Computed values

zinc-blende Si0.5Ge0.5 [F-43m, #216], Au_{Si}, an ordered alloy, charge +1, spin 1, about C1 symmetry, nucleus: Au with 4 Ge at 2.49 to 2.53 Å, part of the defect and with the most spin; HSE06 (remark: transition-metal guests' couplings missed their lab check; the ground state is unsure; the orbital term is left out, and may be large); isotropic ¹⁹⁷Au hyperfine coupling a: -37.7 MHz; axial ¹⁹⁷Au hyperfine coupling b (A∥ = a + 2b): -7.60 MHz
layered hexagonal AlN co-doped with 4.17 cat% Be and 4.17 cat% Zr, held flat, fully relaxed Al44Be2Zr2N48 supercell, one special quasi-random structure; LDA (remark: not checked against measurements); lattice constant a: 3.282 Å; lattice constant c: 4.146 Å
α-cristobalite SiO2(101) surface with 4.9 single silanol groups per nm², band of the Si-O stretch of OH bonded to Si (mixed with the bend of OH bonded to Si; motion of the slab's own bonds; 6 modes per cell) at the reacting site before the step O-H* + SiMe3(NMe2) → O-SiMe3* + HNMe2, A_cell = 1.6 nm²; r²SCAN+rVV10 (remark: such values missed their lab check in r2SCAN+rVV10); harmonic wavenumber of the band's lowest mode: 890 cm-1; harmonic wavenumber of the band's highest mode: 956 cm-1; harmonic wavenumber (as seen by a field normal to the surface): 921 cm-1; harmonic wavenumber (as seen by a field parallel to the surface): 913 cm-1
w-AlN, Be_{Al}–Li_{Al} center, ground-state structure at each charge state q; HSE06 (remark: not checked against measurements); change in formation energy at a hydrostatic volume change of -1.5% (charge -1, Fermi level at the valence band top): -11 meV; change in formation energy at a hydrostatic volume change of +1.5% (charge -1, Fermi level at the valence band top): -4 meV; change in formation energy at -2% biaxial strain in the (001) plane (charge -1, Fermi level at the valence band top): 196 meV; change in formation energy at +2% biaxial strain in the (001) plane (charge -1, Fermi level at the valence band top): -309 meV; change in formation energy at -1% strain under uniaxial stress along [100] in the most favourable orientation (charge -1, Fermi level at the valence band top): 34 meV; change in formation energy at +1% strain under uniaxial stress along [100] in the most favourable orientation (charge -1, Fermi level at the valence band top): -66 meV
uncovered (111) face of platinum, surface Pt atom (bonded to H and 9 Pt; level with the adsorbate-free surface's top heavy atom; one of 6 alike) beside reacted GeH4 (split into GeH (on Pt) and 3 × H (on Pt)), at a coverage of 0.94/nm²; r²SCAN on r²SCAN+rVV10 geometries (remark: other products may be lower); Bader charge of Pt (ground state): -0.03 e; Bader charge of Pt (with the core hole, counting its charge): 0.03 e
O vacancy near the interface of ZrO2/SiO2 on Si(001), 4.7 Å into the amorphous ZrO2 from interface 3, the second interface of SiO2 with ZrO2, at a site bonded to 3 Zr, Fermi level at the VBM of Si, against O2 molecules; HSE06 (remark: one site in one model; not converged with the cell's size; not checked against measurements); formation energy (charge -1): 7.62 eV
elementary step CH2CHCH2O* + * → CH2CHCHO* + H* on Ni(111); optB88-vdW//rev-vdW-DF2 (remark: the same calculation in rev-vdW-DF2 missed its lab check); activation barrier from the adsorbed reactant: 0.51 eV
monoclinic ZrO2(-111) hydroxylated to 4.5 bridged OH groups/nm², O atom (bonded to C; one of 2 alike) of intact adsorbed tricarbonyl(1,3-cyclohexadiene)ruthenium, at a coverage of 0.75/nm²; PBEsol ΔSCF on r²SCAN+rVV10 geometries (remark: its lab check passed, but had no case like this); core-level O 1s binding energy (from the vacuum level of the adsorbate-free surface, calibrated to one measured line): 538.80 eV; core-level O 1s binding-energy shift (relative to the substrate's own line): 3.97 eV
amorphous multicomponent oxide with In, Ga and Zn cations in a mole ratio of 3:2:1, O atom (bonded to 3 In and 1 Ga; 2.98 Å from the defect) at an O vacancy (charge +2; the missing O was bonded to 3 In and 1 Ga; nearest metals In at 2.3 Å, In at 2.4 Å, Ga at 2.4 Å, In at 2.5 Å and Ga at 3.7 Å); LAK on r²SCAN geometries (remark: such values missed their lab check; a learned potential made the glass); quadrupole coupling C_Q of ¹⁷O: -1.80 MHz
Si40C44H60 model of a-SiC:H at 42 at% H, reaction Si-C + HCl → Si-Cl + H-C of one molecule with one Si-C bond, reacting bond 1.88 Å long, chosen for a low transition-state energy, attacked atom Si bonded to 3 C and 1 Si, leaving atom C bonded to 2 H and 2 Si, angles 111°, 111° and 112° to the bond; PBE0-D3(BJ) on r²SCAN+rVV10 geometries (remark: the same calculation in r2SCAN+rVV10 missed its lab check on reaction energies; the glass is a bond-switching model); reaction energy (from the free gas and the empty glass, negative if favourable): -0.68 eV
NH2 adsorbate on the Ir(111) slab with a pre-existing adlayer of 1.9 Cp rings/nm², lateral cell area: 1.61 nm²; r²SCAN+rVV10//rev-vdW-DF2 (remark: the same calculation in rev-vdW-DF2 missed its lab check on clean surfaces; the layer rearranges into a lower form than its reference; the clean surface's cell may differ in width); change in adsorption energy from the clean surface (positive if weaker): 0.31 eV
Pca2₁ ZrO2 with La on 6.25% and Mo on 3.12% of the cation sites, fully relaxed, one Zr29La2MoO64 SQS, uniform switching through the tetragonal P4_2/nmc structure; PBEsol (remark: not checked against measurements); switching barrier: 29.2 meV per formula unit; energy of the reversed state relative to the start, with the dopants left in place: -10.2 meV per formula unit; spontaneous polarization (half the charge switched along c): 50.9 μC/cm²
clean β-Si3N4(0001) surface, C atom (bonded to 4 F) of intact adsorbed CF4, at a coverage of 0.67/nm²; r²SCAN+rVV10 (remark: the surface is metastable, as it has a lower form; at best metastable, as a reacted form is lower); shortest bond length C-F: 1.29 Å; longest bond length C-F: 1.43 Å; height above the adsorbate-free surface's top heavy atom: 2.3 Å
CO2(ads) → CO(ads) + O(ads) on Ti5Si3(0001) with mixed Si/Ti termination; harmonic transition-state theory on rev-vdW-DF2 (remark: this method missed its lab check on barriers; the program warned about an electronic state; the saddle is mainly another motion than the bond's breaking); log10 of the forward rate constant in s⁻¹ (200 °C): 8.0; log10 of the forward rate constant in s⁻¹ (300 °C): 8.8; log10 of the forward rate constant in s⁻¹ (400 °C): 9.4; log10 of the reaction probability per collision from the gas (300 °C): 0.0
a free-standing (100) film of 6 cation layers cut from cubic (fluorite, Fm-3m) CeO2, with 3 HF taken up on each face per 29 Å² cell; r²SCAN+rVV10 (remark: not checked against measurements); change from the bulk in the spacing between cation layers 1 and 2 (counted from the surface, mean of both faces): 0.5 %; change from the bulk in the spacing between cation layers 2 and 3 (counted from the surface, mean of both faces): 0.1 %; change from the bulk in the spacing between cation layers 3 and 4 (counted from the surface, mean of both faces): 0.0 %
wurtzite GaN [P63mc, #186], Al_{Ga}–Be_{Ga} center, charge -1, atom: Al with 4 N at 1.88 to 1.93 Å, part of the defect; r²SCAN ΔSCF (remark: such values missed their lab check, which had only other elements); core-level Al 2p binding-energy shift (relative to Al on Ga's site at charge 0): -0.46 eV; initial-state part of the Al 2p shift (relative to Al on Ga's site at charge 0): -0.45 eV; final-state (screening) part of the Al 2p shift (relative to Al on Ga's site at charge 0): -0.01 eV
O vacancy near the interface between amorphous Al2O3 and monolayer WSe2, Al2O3 on top, d = 2.5 Å from interface 2 into a-Al2O3, local coordination 3 × Al; HSE06+D3(BJ) (remark: one site in one model; one charge is only metastable; this method missed its lab check); transition level above valence band of monolayer WSe2 (+1/0): -0.08 eV; transition level below conduction band of monolayer WSe2 (+1/0): 1.82 eV; transition level above valence band of amorphous Al2O3 (+1/0): 2.17 eV; transition level below conduction band of amorphous Al2O3 (+1/0): 3.26 eV
Ta2C [P-3m1, #164], Ir_{C}, Δμ_i ≤ 0 and vacancy E_f ≥ 0 as the only bounds on the rich limits, no limits from other compounds; PBEsol on r²SCAN geometries (remark: not checked against measurements); solution energy (Ta-rich, Ir from bulk Ir): 4.57 eV; solution energy (C-rich, Ir from bulk Ir): 6.57 eV
monoclinic HfO2 [P21/c], Sr on Hf's site next to Zr on Hf's site, charge -1, spin 1/2, about C1 symmetry, nucleus: Hf with 7 O at 2.02 to 2.42 Å, 2.03 Å from the atom with the most spin; DD-PBE0 on HSE06 geometries; net spin on the atom (in its Voronoi cell): -0.015 electrons
wurtzite-type GaN with magnesium substituted on 12.5% and tin on 12.5% of the cation sites, stress-free, one Ga36Mg6Sn6N48 SQS, homogeneous ferroelectric reversal along the path through the layered-hexagonal nonpolar reference; r²SCAN+rVV10; volume per cation site (at the transition state): 23.11 Å³; c/a ratio (at the transition state): 1.381; theoretical band gap (at the transition state): 1.11 eV
acid hydrolysis of the Ga–N bond in the GaN cluster model GaF2(H2O)-NHGa(OH)2(H2O) by aqueous H3O⁺, hydrolytic pathway, 1 M etchant, 3 added explicit waters; r²SCAN-D4/SMD//B3LYP-D4 (remark: this method missed its lab check; includes the metal's uptake of water; the metal may hold too few waters; forms with a further bridge, which can be much lower, were left out); Gibbs energy of the reactant complex relative to the separated reactants (25 °C): -35.1 kJ/mol; Gibbs energy of the transition state relative to the separated reactants (Ga-N breaks and H transfer, 25 °C): 42.2 kJ/mol; Gibbs energy of the product complex relative to the separated reactants (25 °C): -60.3 kJ/mol
the reaction Ru(Me-amd)2(CO)2* → Ru(Me-amd)2(CO)* + CO* on Al-terminated RuAl(100) precovered with 22.3 Ru per nm², 1.61 nm² cell, Me-amd: N,N'-dimethylacetamidinate; harmonic transition-state theory on rev-vdW-DF2 (remark: this method missed its lab check on clean surfaces' barriers; the program warned about an electronic state; the search may have missed a lower arrangement of the layer; may be too fast, as any rise to the separated fragments isn't counted); log10 of the reaction probability per collision from the gas (300 °C): 0.0
Ta [P42/mnm, #136], C bound to a monovacancy, the lowest of the inequivalent Ta sites, C next to 7 Ta, host Ta displaced off the lattice sites, including the vacancy's formation, C taken from diamond; RPBE on rescaled r²SCAN geometries (remark: not checked against measurements); solution energy (without zero-point energy): 1.87 eV
Al2Sc [Fd-3m, #227], free-standing (100) slab, 1.83 nm thick,, 19 atomic layers, Al-terminated on both faces, 300 K, current along the more conductive in-plane <110> axis; r²SCAN (remark: not checked against measurements); ballistic conductance per width (Fermi level shifted by -0.2 eV): 9.52 G₀/nm; ballistic conductance per width (Fermi level shifted by -0.1 eV): 9.06 G₀/nm; ballistic conductance per width (Fermi level shifted by +0.1 eV): 7.82 G₀/nm; ballistic conductance per width (Fermi level shifted by +0.2 eV): 7.78 G₀/nm
gas-phase ligand exchange Ir(hfac)(CO)2 + SiH2Cl2 → IrCl(CO)2 + SiH2ClOC(CF3)(CHC(CF3)(O)), hfac: hexafluoroacetylacetonate; ωB97M-V//ωB97X-D3(BJ) (remark: not checked against measurements; the saddle lies below the separated products); activation enthalpy at 298 K (from separated reactants, singlet path): 89.6 kJ/mol
clean SnO2(110) (rutile), reaction Sn* + 4 CF3COOH(g) → Sn vacancy holding 4 H + Sn(CF3COO)4(g) at a top Sn atom (originally bonded to 5 O), A = 1.29 nm² per surface cell; rev-vdW-DF2//r²SCAN+rVV10 (remark: r2SCAN+rVV10 missed its lab check on which materials etch; sensitive to the slab's thickness); overall reaction energy per atom removed: -1.61 eV
H–Si(100)(2×1) with one Si–H bond per dimer atom, band of the symmetric C-H stretch of CH3 bonded to C (6 modes per cell) at the reacting site after the step Si-H* + Hf(NEt2)4 → Si-Hf(NEt2)3* + HNEt2, A_cell = 1.2 nm²; PBEsol (remark: not checked against measurements; the product may have lower forms); infrared intensity (per cell, field normal to the surface): 19 km/mol
an isolated pair of neutral La and Pb atoms, lowest electronic state found, relative to the separate atoms; scalar-relativistic LDA (remark: not checked against measurements; lacks spin-orbit coupling, which matters here); interaction energy (2 Å apart): 5.212 eV; interaction energy (2.2 Å apart): 0.446 eV; interaction energy (2.4 Å apart): -1.811 eV; interaction energy (2.6 Å apart): -2.672 eV
MoO2(OH)Br + H2O → MoO2(OH)2 + HBr (gas-phase protonolysis); ωB97X-D3(BJ); Mo-Br distance (reacting bond in the first reactant): 2.40 Å; Mo-Br Mayer bond order (reacting bond in the first reactant): 0.99; Hirshfeld charge on the Mo in the first reactant: 0.93 e; H-O distance (reacting bond in the second reactant): 0.96 Å; H-O Mayer bond order (reacting bond in the second reactant): 1.00
V_O–N complex near the m-HfO2(001)/a-SiO2 interface, z = 0.8 Å into m-HfO2, with z = 0 at interface 2; r²SCAN (remark: one site in one model; a lower state of another sort isn't counted; the passivant doesn't stay bonded at the defect; not checked against measurements); binding energy (positive if bound) relative to a free N atom (Fermi level at the VBM of monoclinic HfO2): 4.00 eV
amorphous multicomponent oxide with In, Ga and Zn cations in a mole ratio of 1:1:2, O atom (bonded to 2 In, 1 Ga and 1 Zn; 3.57 Å from the defect) at interstitial H (charge -1; as H on metal; nearest metals Ga at 1.7 Å, Zn at 2.2 Å, In at 2.2 Å, Zn at 2.8 Å and In at 3.1 Å); HSE06 on r²SCAN geometries (remark: such values missed their lab check; a learned potential made the glass; usually not the lowest form at this charge); quadrupole coupling C_Q of ¹⁷O: 3.60 MHz
Zr on W's site in amorphous WSi2, mean over sites; PBEsol on r²SCAN geometries (remark: not checked against measurements; a learned potential made the glass); substitution energy (against bulk Zr and bulk W): -0.49 eV